- monoclinic Hf3Si3P8 in C2: r²SCAN average distance from the P site to the atoms in its nearest-neighbour shell 2.322 Å
- P4O3S3 in C2: PBE+D3(BJ) average distance from the P site to the atoms in its nearest-neighbour shell 1.679 Å